Simulation summary

DFT-r2SCAN gives monoclinic La$_3$CoGe (space group P2$_1$/m, monoclinic) a nearest neighbours (La–Co) of 2.35 Å and a nearest neighbours (Co–Ge) of 2.56 Å. r2SCAN+rVV10 gives triclinic C$_{16}$H$_{13}$BrO$_2$S (space group P$\bar{1}$, triclinic) a nearest neighbours (C–H) of 1.08 Å, a nearest neighbours (C–O) of 1.37 Å, a nearest neighbours (C–C) of 1.38 Å, a nearest neighbours (O–S) of 1.50 Å and a nearest neighbours (C–Br) of 1.91 Å. DFT-r2SCAN predicts that orthorhombic LaZn$_4$Ga$_2$ (space group Cmmm, orthorhombic) has a nearest neighbours (Ga–Ga) of 2.52 Å, a nearest neighbours (Zn–Ga) of 2.53 Å and a nearest neighbours (La–Ga) of 3.25 Å. r2SCAN+rVV10 gives monoclinic Bi$_4$(P$_2$S$_6$)$_3$ (space group P2$_1$/c, monoclinic) a nearest neighbours (P–S) of 2.02 Å and a nearest neighbours (Bi–S) of 2.67 Å. r2SCAN+U+rVV10 gives triclinic CsRbFeI$_4$ (space group P$\bar{1}$, triclinic) a nearest neighbours (Fe–I) of 2.64 Å, a nearest neighbours (Rb–I) of 3.67 Å and a nearest neighbours (Cs–I) of 3.81 Å. r2SCAN+rVV10 gives monoclinic C$_8$H$_6$AgNO$_2$ (space group P2$_1$/c, monoclinic) a nearest neighbours (C–H) of 1.08 Å, a nearest neighbours (C–O) of 1.25 Å, a nearest neighbours (C–C) of 1.34 Å, a nearest neighbours (C–N) of 1.34 Å and a nearest neighbours (Ag–N) of 2.12 Å. DFT-r2SCAN gives monoclinic Ag$_5$Au$_6$Zn (space group C2/m, monoclinic) a nearest neighbours (Au–Zn) of 2.81 Å, a nearest neighbours (Ag–Au) of 2.83 Å and a nearest neighbours (Ag–Ag) of 2.89 Å. r2SCAN+rVV10 predicts that orthorhombic CsPbCl3 (space group Pnma) has a nearest neighbours (Pb–Cl) of 2.85 Å and a nearest neighbours (Cs–Cl) of 3.48 Å.